Computed values

At the GGA-PBEsol level, α-PbO2-type SnO2 [Pbcn, No. 60] shows a formation energy per atom of -1.76 eV per atom. In the lab, SnO2 (tetragonal, P42/mnm) shows a formation enthalpy of -577.63 kJ/mol (298 K). At the LDA level, Bi4S3Te3 [C2/m, No. 12] shows a formation energy per atom of -0.25 eV per atom. At the rev-vdW-DF2 level, In3GaSe4 [P3m1, No. 156] shows a formation energy per atom of -0.49 eV per atom. According to GGA-PBE, tarbuttite (HZn2PO5) (remark: doubtful: it includes the strain energy of another functional's geometry) has a formation energy per atom of -1.74 eV per atom. According to PET-OMat-S (machine-learned potential), KMgSb [P4/nmm, No. 129] has a formation energy per atom of -0.58 eV per atom. At the SevenNet-0 (machine-learned potential) level, a freestanding sheet of SrHfTe6 [Amm2, No. 38] (1 layer thick) (remark: doubtful: it includes the strain energy of another functional's geometry) shows a formation energy per atom of -0.69 eV per atom. According to r²SCAN, L10 NiPt [P4/mmm, No. 123] (remark: doubtful: it includes the strain energy of another functional's geometry) has a formation energy per atom of -0.13 eV per atom. In the lab, Pt0.5Ni0.5 (alloy, Fm-3m) shows a formation enthalpy of -9.264 kJ/mol (298 K, solid solution, from solid Pt and Ni). According to PBE+D4, InGaAlAs3 [P3m1, No. 156] has a formation energy per atom of -0.28 eV per atom.